Computed values

With DFT (r2SCAN), we obtain for Sn-119 Moessbauer spectrometry of intermetallic Pr₅Sn₃ (space group No. 140) a mean isomer shift against CaSnO3 or SnO2 of 1.84 mm/s.